Simulation summary

Compound; Symmetry; Case; Theory; Remark; Ratio of electrical conductivity to that of the bulk for a common constant relaxation time
RuSi; Pm-3m; free-standing 1.09 nm thick (111) film, 13 atomic layers, both faces Si-terminated, 300 K, current along [1-21]; PBEsol on rescaled r2SCAN geometries; not checked against measurements; 0.925
NiSi; Pnma; unsupported (001) film with a thickness of 0.84 nm, made, 12-atomic-layer slab, both surfaces Si-terminated, unrelaxed spacing of 0.59 Å to the subsurface Ni layer, ordered H adlayer (5.9 atoms/nm²) on the top surface, T = 300 K, transport along [010]; PBEsol on rescaled r2SCAN geometries; not checked against measurements; 0.612